{"compound": "beta-Nb2N", "method": "PET-MAD-S 1.6 (machine-learned potential)", "average volume per atom [A^3/atom]": 13.5}